First-principles data

## Hf4IrAs (P4/mcc), (101) surface, 8.4 Å film
r²SCAN results
density of states N(E) averaged over approximately E<sub>F</sub> ± 0.2 eV: 0.829 states/eV per atom

## 2H-tantalum disulphide, freestanding sheet, 1L
rev-vdW-DF2 results
remark: doubtful: the average over energy may be far from the value at the Fermi level itself, and can even change the other way
density of states N(E) averaged over approximately E<sub>F</sub> ± 0.2 eV: 0.792 states/eV per atom

## Y<sub>2</sub>ZnAl intermetallic (Fm-3m), (110) surface plane, d<sub>slab</sub> = 10.0 Å
vdW-DF-C09 results
density of states N(E) averaged over approximately E<sub>F</sub> ± 0.2 eV: 0.928 states/eV per atom

## calcium yttrium selenide (Ca<sub>4</sub>YSe<sub>5</sub>) (I4/m), (100) surface plane, d<sub>slab</sub> = 9.2 Å
HSE results
remark: doubtful
density of states N(E) averaged over approximately E<sub>F</sub> ± 0.2 eV: 0.366 states/eV per atom

## FePd<sub>2</sub>Zn intermetallic, (110)-oriented slab, t ≈ 8 Å, outermost Zn atoms replaced with In
r²SCAN results
remark: doubtful
density of states N(E) averaged over approximately E<sub>F</sub> ± 0.2 eV: 0.512 states/eV per atom
spin polarization around the Fermi energy: -48.00 %

## BaMgCu<sub>2</sub> intermetallic (R-3m)
r²SCAN+SOC results
density of states N(E) averaged over approximately E<sub>F</sub> ± 0.2 eV: 0.550 states/eV per atom
mean Fermi velocity ⟨v<sub>F</sub>⟩: 5.572 10⁵ m/s

## HfCoAl<sub>2</sub> intermetallic, (001)-oriented slab, ca. 13 Å thick, in the ordered crystal's own setting, outermost Al sites occupied by Sn
GGA-PBEsol results
density of states N(E) averaged over approximately E<sub>F</sub> ± 0.2 eV: 0.707 states/eV per atom

## Fe2Ni (Cmcm), (001) surface, 5.1 Å film
GGA-PBEsol results
density of states N(E) averaged over approximately E<sub>F</sub> ± 0.2 eV: 1.114 states/eV per atom
spin polarization around the Fermi energy: -67.82 %
maximum local spin moment: 2.891 μ_B

## HgSnBi<sub>2</sub> intermetallic, (11-20)-oriented slab, approx. thickness: 9 Å, orientation: {110} (parent cubic basis)
HISS results
remark: doubtful
density of states N(E) averaged over approximately E<sub>F</sub> ± 0.2 eV: 0.502 states/eV per atom

## lanthanum bismuth telluride (La<sub>3</sub>Bi<sub>2</sub>Te) (P-3m1)
DFT-LDA results
density of states N(E) averaged over approximately E<sub>F</sub> ± 0.2 eV: 0.374 states/eV per atom

## CoNiCu<sub>2</sub> intermetallic (P3m1), (11-20) surface plane, d<sub>slab</sub> = 7.4 Å
r²SCAN results
density of states N(E) averaged over approximately E<sub>F</sub> ± 0.2 eV: 0.603 states/eV per atom
spin polarization around the Fermi energy: -39.50 %
maximum local spin moment: 2.124 μ_B

## Zr<sub>3</sub>PdZn<sub>2</sub> intermetallic (P4/mmm), (101) surface plane, d<sub>slab</sub> = 12.5 Å
GGA-PBEsol results
density of states N(E) averaged over approximately E<sub>F</sub> ± 0.2 eV: 0.870 states/eV per atom

## hafnium tantalum selenide (Hf<sub>3</sub>Ta<sub>2</sub>Se<sub>10</sub>) (C2/m), freestanding sheet, 1L
r²SCAN+D3(BJ) results
density of states N(E) averaged over approximately E<sub>F</sub> ± 0.2 eV: 0.310 states/eV per atom

## Ta10Nb, (001) film, about 7 Å thick ({510} on the underlying cubic axes), with Ti for the outermost Ta
GGA-PBEsol results
density of states N(E) averaged over approximately E<sub>F</sub> ± 0.2 eV: 1.287 states/eV per atom

## Ca<sub>3</sub>MgIn<sub>4</sub> intermetallic (P4/mmm), (110) surface plane, d<sub>slab</sub> = 13.1 Å
HSEsol results
remark: doubtful: the cell's symmetry or starting geometry may have kept it from a lower structure
density of states N(E) averaged over approximately E<sub>F</sub> ± 0.2 eV: 0.332 states/eV per atom

## chromium tantalum carbide (CrTaC<sub>2</sub>) (P4/mmm), (110) surface plane, d<sub>slab</sub> = 10.8 Å
r²SCAN results
density of states N(E) averaged over approximately E<sub>F</sub> ± 0.2 eV: 0.374 states/eV per atom
spin polarization around the Fermi energy: 58.74 %
maximum local spin moment: 2.481 μ_B

## LaZn<sub>5</sub>Ga<sub>2</sub> intermetallic (Immm)
GGA-PBEsol results
density of states N(E) averaged over approximately E<sub>F</sub> ± 0.2 eV: 0.297 states/eV per atom

## palladium zirconium tungsten selenide (PdZrWSe<sub>6</sub>) (Cm), freestanding sheet, N = 2 layers
r²SCAN+D3(BJ) results
density of states N(E) averaged over approximately E<sub>F</sub> ± 0.2 eV: 0.239 states/eV per atom

## FeCo<sub>2</sub>Pt intermetallic (I-4m2), (100) surface plane, d<sub>slab</sub> = 3.6 Å
r²SCAN results
density of states N(E) averaged over approximately E<sub>F</sub> ± 0.2 eV: 0.749 states/eV per atom
spin polarization around the Fermi energy: -63.18 %
maximum local spin moment: 3.324 μ_B

## vanadium palladium nickel germanide (VPd<sub>2</sub>NiGe<sub>2</sub>) (P2<sub>1</sub>/m), (100) surface plane, d<sub>slab</sub> = 18.6 Å
r²SCAN results
density of states N(E) averaged over approximately E<sub>F</sub> ± 0.2 eV: 0.618 states/eV per atom

## L12 Ir<sub>3</sub>Ti(111) (Pm-3m), d<sub>slab</sub> = 4.4 Å
HSE results
remark: doubtful
density of states N(E) averaged over approximately E<sub>F</sub> ± 0.2 eV: 0.479 states/eV per atom

## zirconium titanium nitride (ZrTiN) (C2/m), (001) surface plane, d<sub>slab</sub> = 9.9 Å
r²SCAN+SOC results
density of states N(E) averaged over approximately E<sub>F</sub> ± 0.2 eV: 0.864 states/eV per atom

## HfPtPdCu intermetallic (I-4m2), (100) surface plane, d<sub>slab</sub> = 7.9 Å
r²SCAN+SOC results
density of states N(E) averaged over approximately E<sub>F</sub> ± 0.2 eV: 0.760 states/eV per atom

## Zr<sub>5</sub>In intermetallic (Cmmm), (100) surface plane, d<sub>slab</sub> = 8.8 Å
HSE12s results
density of states N(E) averaged over approximately E<sub>F</sub> ± 0.2 eV: 1.107 states/eV per atom